Relaxed structures from a DFT study of these cases:
- an O dangling bond (backed by one Si) with F in place of the O near the interface of amorphous SiO2 on monolayer MoS2
- an O dangling bond (backed by one Si) near the interface of amorphous SiO2 on monolayer MoS2

They can include metastable forms and reference structures, such as a clean host or a free molecule. Learned potentials proposed many of the starting structures, and made any amorphous part.

A periodic cell (H7Mo16O86S32Si41, charge +1), relaxed in HSE06+D3(BJ):
182
Lattice="12.6898 0 0 0 10.9897 0 0 0 22.2049" pbc="T T T"
S 4.112 0 1.467
S 7.28 0 1.472
S 8.869 2.743 1.471
S 12.043 2.749 1.46
S 2.526 2.754 1.465
S 5.7 2.75 1.475
S 0.944 5.501 1.465
S 4.114 5.497 1.479
S 7.276 5.486 1.487
S 10.455 5.494 1.47
S 2.539 8.236 1.485
S 5.696 8.242 1.474
S 8.869 8.246 1.476
S 12.035 8.233 1.476
S 0.941 10.988 1.471
S 10.453 10.983 1.464
Mo 0.939 1.836 2.995
Mo 4.109 1.835 2.997
Mo 7.285 1.83 3.005
Mo 10.457 1.827 2.997
Mo 2.523 4.581 3.003
Mo 5.692 4.575 3.014
Mo 8.873 4.573 3.005
Mo 12.043 4.583 2.993
Mo 0.939 7.329 3.001
Mo 4.115 7.326 3.015
Mo 7.287 7.327 3.002
Mo 10.449 7.323 3.004
Mo 2.528 10.074 3.004
Mo 5.694 10.077 3.006
Mo 8.865 10.072 3.002
Mo 12.04 10.07 2.997
S 0.936 0.004 4.528
S 4.109 0.011 4.528
S 7.282 -0.001 4.538
S 2.523 2.747 4.532
S 5.695 2.74 4.539
S 8.878 2.74 4.536
S 12.046 2.755 4.51
S 0.935 5.495 4.532
S 4.107 5.49 4.545
S 7.288 5.493 4.538
S 10.459 5.49 4.532
S 2.524 8.245 4.54
S 5.707 8.244 4.534
S 8.867 8.24 4.535
S 12.04 8.241 4.534
S 10.454 10.983 4.518
O 11.105 1.475 7.046
H 4.405 8.658 7.23
O 4.534 9.606 7.267
H 10.704 0.693 7.43
O 10.953 4.037 7.681
H 10.108 8.293 7.704
O 9.54 9.078 7.67
O 0.603 2.778 7.91
O 11.084 6.713 7.871
H 12.004 6.983 7.863
Si 11.662 2.628 8.038
O 7.092 9.864 7.991
Si 5.552 10.117 8.429
O 5.221 0.684 8.671
Si 10.807 5.312 8.683
Si 8.312 9.081 8.726
O 3.055 2.17 8.871
O 7.905 7.577 9.149
Si 1.499 2.347 9.211
O 9.287 5.363 9.204
Si 4.508 1.844 9.535
O 5.468 3.129 9.509
O 6.584 5.384 9.544
O 11.341 2.241 9.588
O 0.859 0.92 9.714
O 11.962 5.149 9.791
Si 7.987 6.126 9.827
O 5.365 9.265 9.773
O 8.683 9.861 10.08
O 4.036 5.117 10.346
Si 12.089 1.066 10.435
O 1.243 3.453 10.379
Si 5.517 4.493 10.372
O 11.124 10.762 10.393
O 1.628 6.033 10.456
Si 0.545 4.868 10.743
O 3.645 7.624 10.767
Si 9.628 10.716 11.04
O 9.053 1.247 11.138
O 4.342 1.512 11.101
Si 3.097 6.17 11.113
Si 4.471 8.945 11.064
O 3.4 10.121 11.322
O 8.107 6.079 11.434
O 12.399 1.455 11.971
O 5.861 4.355 11.953
O 10.536 5.967 12.017
Si 3.684 0.489 12.159
O 9.111 3.664 12.207
O 0.15 4.995 12.317
O 5.476 8.804 12.322
Si 8.572 2.147 12.402
Si 9.123 5.284 12.399
O 6.952 2.141 12.471
O 0.698 10.065 12.535
O 9.654 10.084 12.532
O 2.306 1.133 12.68
O 3.038 5.939 12.716
O 12.484 7.614 12.778
Si 0.778 0.66 12.892
Si 11.851 6.138 12.933
Si 6.055 3.296 13.161
O 4.719 0.087 13.336
Si 0.646 8.773 13.502
Si 5.753 9.842 13.545
O 7.264 10.37 13.555
O 9.066 1.33 13.727
O 2.15 8.204 13.744
O 4.643 2.811 13.794
Si 8.823 10.704 13.797
O 8.846 5.603 13.942
Si 2.719 6.725 14.095
O 0.353 0.892 14.419
O 6.896 3.855 14.433
O 11.381 5.998 14.472
O 4.102 6.823 14.936
O 5.493 9.079 14.925
O 0.014 9.303 14.908
O 1.564 6.003 14.993
Si 9.881 6.05 15.097
O 9.339 10.077 15.172
Si 4.065 2.873 15.315
O 2.823 3.87 15.352
O 9.316 7.484 15.559
Si 0.23 10.765 15.584
O 3.573 1.423 15.809
Si 4.794 7.962 15.847
Si 6.777 3.647 16.043
Si 1.78 4.833 16.095
O 5.197 3.445 16.325
O 9.92 5.011 16.324
Si 9.212 8.917 16.283
O 1.604 10.754 16.418
O 11.735 0.247 16.531
O 7.587 2.338 16.553
O 0.5 3.937 16.568
O 3.642 8.69 16.716
O 7.383 4.904 16.875
O 5.913 7.404 16.89
Si 2.655 0.839 16.999
O 7.823 9.141 17.098
O 10.478 8.945 17.274
O 2.377 5.486 17.464
Si 8.875 4.899 17.55
O 9.599 1.101 17.702
O 1.878 2.032 17.76
Si 11.155 0.829 17.912
Si 0.608 3.029 17.93
Si 8.353 2.092 17.987
Si 6.641 8.414 17.957
O 3.57 0.038 18.052
Si 3.819 9.435 18.142
O 11.979 2.177 18.286
O 9.031 3.538 18.385
O 9.192 6.146 18.507
O 5.385 9.258 18.577
O 12.634 8.45 18.744
Si 11.133 9.075 18.734
Si 2.065 5.25 19.049
O 7.381 1.559 19.129
O 0.964 4.048 19.143
O 2.668 8.822 19.106
O 11.311 10.665 19.065
O 7.402 7.808 19.254
H 4.011 4.247 19.465
Si 8.876 7.24 19.641
Si 1.282 8.164 19.628
O 1.465 6.57 19.749
O 10.087 8.324 19.739
O 3.423 4.894 19.857
O 8.802 6.567 21.117
O 1.008 8.744 21.129
H 8.155 5.866 21.207
H 0.946 9.699 21.188

A periodic cell (FH7Mo16O85S32Si41), relaxed in r2SCAN+rVV10:
182
Lattice="12.6898 0 0 0 10.9897 0 0 0 22.2049" pbc="T T T"
S 0.814 0.011 1.524
S 3.984 0.013 1.519
S 7.157 0.011 1.518
S 10.334 0.005 1.516
S 2.401 2.766 1.518
S 5.577 2.76 1.518
S 8.75 2.754 1.516
S 11.922 2.759 1.514
S 0.82 5.513 1.522
S 3.987 5.505 1.525
S 7.16 5.499 1.523
S 10.339 5.506 1.521
S 11.913 8.249 1.532
S 5.575 8.253 1.523
S 8.752 8.26 1.522
S 2.411 8.253 1.555
Mo 0.819 1.845 3.074
Mo 3.989 1.847 3.071
Mo 7.163 1.843 3.075
Mo 10.335 1.839 3.073
Mo 2.403 4.592 3.083
Mo 5.574 4.587 3.079
Mo 8.753 4.584 3.074
Mo 11.922 4.594 3.072
Mo 0.812 7.336 3.089
Mo 3.996 7.33 3.086
Mo 7.17 7.336 3.071
Mo 10.329 7.335 3.082
Mo 2.402 10.096 3.088
Mo 5.572 10.091 3.077
Mo 8.743 10.082 3.075
Mo 11.918 10.084 3.081
S 0.811 0.019 4.642
S 3.988 0.028 4.631
S 7.158 0.014 4.635
S 10.322 0.004 4.62
S 2.404 2.757 4.634
S 5.576 2.756 4.634
S 8.753 2.753 4.634
S 11.923 2.768 4.613
S 0.811 5.503 4.642
S 3.991 5.5 4.642
S 7.167 5.502 4.63
S 10.332 5.5 4.63
S 5.588 8.248 4.622
S 2.405 8.257 4.643
S 8.743 8.252 4.636
S 11.913 8.253 4.644
H 4.869 8.793 6.837
O 11.149 1.355 7.125
H 11.82 6.705 7.231
O 4.624 9.568 7.354
H 10.788 0.545 7.499
O 10.982 3.958 7.665
H 10.251 8.371 7.711
O 11.034 6.643 7.783
O 9.717 9.181 7.767
O 0.641 2.73 7.918
Si 11.699 2.559 8.044
O 7.208 9.872 8.018
Si 5.665 10.099 8.466
Si 10.838 5.257 8.633
O 5.299 0.659 8.727
Si 8.432 9.092 8.746
O 3.109 2.14 8.866
O 8.037 7.562 9.091
Si 1.554 2.329 9.211
O 9.341 5.3 9.23
O 5.514 3.144 9.445
Si 4.57 1.845 9.523
O 6.623 5.42 9.482
O 11.393 2.24 9.624
O 0.925 0.912 9.767
O 11.999 5.127 9.751
Si 8.047 6.118 9.783
O 5.533 9.284 9.855
O 8.735 9.812 10.16
Si 5.546 4.521 10.283
O 4.062 5.145 10.258
O 1.317 3.461 10.367
O 1.65 6.058 10.435
O 11.194 10.743 10.425
Si 12.142 1.065 10.46
Si 0.585 4.869 10.701
O 3.676 7.661 10.714
Si 3.135 6.198 11.047
O 9.119 1.231 11.145
O 4.41 1.577 11.113
Si 4.532 8.955 11.061
Si 9.699 10.697 11.07
O 3.478 10.163 11.286
O 8.126 6.085 11.402
O 5.88 4.375 11.872
O 12.435 1.477 12.001
O 10.57 5.984 11.983
Si 3.751 0.524 12.142
O 9.148 3.67 12.184
O 0.185 4.988 12.286
O 6.983 2.143 12.408
Si 8.607 2.151 12.379
Si 9.155 5.295 12.357
O 5.45 8.757 12.387
O 0.754 10.083 12.504
O 9.739 10.102 12.584
O 2.365 1.155 12.674
O 3.119 5.954 12.659
O 12.549 7.613 12.725
Si 0.839 0.675 12.886
Si 11.896 6.143 12.892
Si 6.067 3.305 13.064
O 4.773 0.102 13.333
Si 0.705 8.775 13.45
O 7.302 10.343 13.531
Si 5.778 9.834 13.561
O 9.061 1.353 13.737
O 4.665 2.799 13.71
O 2.222 8.228 13.689
Si 8.851 10.719 13.809
O 8.878 5.614 13.907
Si 2.782 6.74 14.034
O 6.897 3.9 14.338
O 0.433 0.88 14.427
O 11.417 6.028 14.44
O 1.601 6.018 14.908
O 4.147 6.835 14.915
O 0.058 9.276 14.867
O 5.528 9.116 14.975
Si 9.911 6.074 15.056
Si 4.069 2.859 15.223
O 2.817 3.845 15.229
O 9.34 10.117 15.208
O 9.322 7.502 15.524
Si 0.281 10.728 15.565
O 3.588 1.406 15.732
Si 6.772 3.688 15.94
Si 4.815 7.967 15.858
Si 1.803 4.827 15.997
O 5.199 3.449 16.238
O 9.938 5.028 16.288
Si 9.229 8.921 16.287
O 7.595 2.362 16.43
O 1.648 10.704 16.416
O 11.77 0.207 16.497
O 0.507 3.949 16.47
O 3.652 8.676 16.732
O 7.383 4.926 16.797
Si 2.686 0.833 16.946
O 5.931 7.396 16.904
O 7.846 9.139 17.121
O 10.508 8.934 17.257
O 2.442 5.445 17.359
Si 8.868 4.944 17.497
O 9.622 1.106 17.599
O 1.888 2.04 17.665
Si 8.417 2.128 17.805
Si 0.619 3.043 17.84
Si 11.185 0.821 17.86
O 3.631 0.072 18.003
Si 6.657 8.408 17.975
Si 3.841 9.46 18.144
O 11.98 2.196 18.193
O 9 3.554 18.318
O 9.176 6.179 18.459
O 5.413 9.288 18.569
O 12.655 8.489 18.707
Si 11.148 9.085 18.731
F 7.442 1.55 18.897
O 0.982 4.063 19.044
Si 2.108 5.246 18.952
O 11.277 10.689 19.035
O 2.697 8.884 19.128
O 7.398 7.805 19.282
H 3.918 4.076 19.553
O 1.53 6.593 19.595
Si 1.298 8.191 19.599
Si 8.881 7.235 19.652
O 10.098 8.319 19.716
O 3.448 4.881 19.781
O 8.848 6.535 21.101
O 0.905 8.755 21.058
H 8.042 6.099 21.395
H 1.573 8.709 21.753

A periodic cell (FH7Mo16O85S32Si41), relaxed in HSE06+D3(BJ):
182
Lattice="12.6898 0 0 0 10.9897 0 0 0 22.2049" pbc="T T T"
S 0.787 0.057 1.542
S 3.956 0.06 1.538
S 7.129 0.058 1.536
S 10.307 0.051 1.534
S 2.373 2.811 1.538
S 5.549 2.806 1.539
S 8.723 2.8 1.536
S 11.894 2.805 1.533
S 3.96 5.549 1.544
S 7.133 5.543 1.543
S 0.792 5.557 1.541
S 10.312 5.55 1.539
S 5.547 8.298 1.542
S 8.725 8.305 1.539
S 11.885 8.294 1.547
S 2.384 8.298 1.574
Mo 0.791 1.89 3.074
Mo 3.961 1.893 3.071
Mo 7.136 1.888 3.075
Mo 10.308 1.885 3.071
Mo 2.375 4.637 3.083
Mo 5.546 4.633 3.079
Mo 8.726 4.629 3.073
Mo 11.894 4.639 3.071
Mo 0.783 7.382 3.086
Mo 3.967 7.374 3.084
Mo 7.144 7.381 3.069
Mo 10.302 7.381 3.078
Mo 2.375 10.141 3.086
Mo 5.544 10.137 3.076
Mo 8.715 10.127 3.072
Mo 11.891 10.129 3.078
S 10.294 0.048 4.597
S 0.783 0.064 4.619
S 3.96 0.074 4.61
S 7.132 0.058 4.612
S 2.375 2.802 4.614
S 5.548 2.801 4.614
S 8.726 2.799 4.613
S 11.896 2.813 4.592
S 0.783 5.549 4.62
S 3.963 5.545 4.622
S 7.141 5.548 4.61
S 10.305 5.546 4.609
S 2.376 8.302 4.619
S 5.56 8.293 4.597
S 8.716 8.297 4.612
S 11.886 8.298 4.62
H 4.892 8.873 6.735
O 11.154 1.373 7.096
H 11.86 6.708 7.252
O 4.61 9.588 7.312
H 10.771 0.574 7.461
O 10.988 3.963 7.672
H 10.214 8.316 7.709
O 9.674 9.12 7.746
O 11.064 6.642 7.782
O 0.642 2.727 7.906
Si 11.703 2.561 8.031
O 7.181 9.844 8.005
Si 5.639 10.093 8.441
Si 10.852 5.264 8.633
O 5.293 0.653 8.726
Si 8.404 9.073 8.739
O 3.103 2.131 8.866
O 8.007 7.56 9.14
Si 1.548 2.318 9.197
O 9.355 5.323 9.224
Si 4.56 1.831 9.525
O 5.504 3.127 9.462
O 6.648 5.379 9.498
O 11.395 2.22 9.603
O 0.919 0.899 9.74
O 12.008 5.13 9.751
Si 8.054 6.104 9.801
O 5.479 9.264 9.813
O 8.726 9.838 10.122
Si 5.556 4.501 10.299
O 4.087 5.149 10.27
Si 12.143 1.049 10.441
O 1.305 3.445 10.354
O 1.669 6.032 10.431
O 11.185 10.738 10.419
Si 0.591 4.857 10.695
O 3.672 7.647 10.754
O 9.117 1.231 11.146
O 4.392 1.552 11.11
Si 3.143 6.179 11.06
Si 4.528 8.947 11.054
Si 9.687 10.696 11.052
O 3.472 10.143 11.298
O 8.139 6.051 11.417
O 5.88 4.354 11.887
O 12.448 1.449 11.979
O 10.577 5.968 11.991
Si 3.745 0.504 12.145
O 9.174 3.653 12.208
O 0.191 4.981 12.276
O 7.005 2.148 12.438
Si 8.625 2.14 12.391
Si 9.171 5.275 12.374
O 5.489 8.777 12.35
O 0.765 10.056 12.51
O 9.709 10.08 12.555
O 2.363 1.128 12.687
O 3.11 5.919 12.666
O 12.54 7.601 12.73
Si 0.835 0.649 12.879
Si 11.903 6.127 12.891
Si 6.086 3.304 13.089
O 4.773 0.09 13.327
Si 0.707 8.751 13.455
Si 5.783 9.83 13.548
O 7.301 10.345 13.558
O 9.086 1.327 13.733
O 4.696 2.79 13.745
O 2.21 8.181 13.699
Si 8.856 10.698 13.8
O 8.902 5.598 13.921
Si 2.781 6.702 14.041
O 0.401 0.86 14.409
O 6.91 3.915 14.354
O 11.436 6.002 14.438
O 1.622 5.971 14.93
O 4.153 6.808 14.901
O 5.51 9.092 14.943
O 0.072 9.259 14.869
Si 9.939 6.058 15.065
O 9.366 10.087 15.185
Si 4.112 2.849 15.259
O 2.846 3.811 15.268
O 9.359 7.486 15.528
Si 0.308 10.711 15.553
O 3.664 1.397 15.783
Si 4.821 7.943 15.835
Si 6.804 3.693 15.953
Si 1.827 4.792 16.024
O 5.236 3.459 16.262
O 9.971 5.026 16.305
Si 9.244 8.907 16.276
O 1.706 10.696 16.344
O 7.623 2.36 16.423
O 11.834 0.173 16.532
O 0.538 3.91 16.499
O 3.664 8.637 16.723
O 7.426 4.916 16.818
Si 2.721 0.8 16.948
O 5.948 7.377 16.866
O 7.849 9.121 17.087
O 10.502 8.93 17.269
O 2.457 5.415 17.384
Si 8.908 4.921 17.515
O 9.663 1.097 17.559
O 1.903 1.984 17.675
Si 8.455 2.107 17.786
Si 11.213 0.8 17.869
Si 0.652 3.001 17.862
Si 6.669 8.382 17.942
O 3.627 0.014 18.016
Si 3.847 9.405 18.139
O 12.009 2.167 18.217
O 9.037 3.522 18.313
O 9.217 6.128 18.507
O 5.421 9.239 18.553
O 12.654 8.486 18.722
Si 11.145 9.073 18.739
F 7.49 1.51 18.875
Si 2.116 5.225 18.972
O 11.265 10.674 19.049
O 1.028 4.01 19.068
O 2.704 8.817 19.113
O 7.42 7.773 19.236
H 3.954 4.119 19.602
O 1.488 6.558 19.59
Si 1.296 8.159 19.601
Si 8.89 7.216 19.659
O 10.103 8.3 19.721
O 3.457 4.908 19.816
O 8.816 6.559 21.122
O 0.938 8.727 21.062
H 8.005 6.14 21.413
H 1.602 8.652 21.754
